Calculated properties

## monoclinic hafnium dioxide, Br_O center, charge +2, spin 1/2, on the O site with 3 Hf at a mean 2.08 Å, about C1 symmetry, nucleus: Br with 2 O at 2.34 to 2.55 Å and 4 Hf at 2.52 to 3.00 Å, part of the defect, 2.34 Å from the atom with the most spin
HSE06 results
remark: this charge is never the stable one
eQV_zz/h for the bromine-79 nucleus: 233 MHz
quadrupole asymmetry parameter: 0.16
Voronoi spin population of the atom: 0.290 electrons
l = 0 projected spin population in the atom's PAW sphere: 0.009 electrons
l = 1 component of the spin population in the atom's PAW sphere: 0.232 electrons
atomic d spin population ρ_d (PAW sphere): 0.005 electrons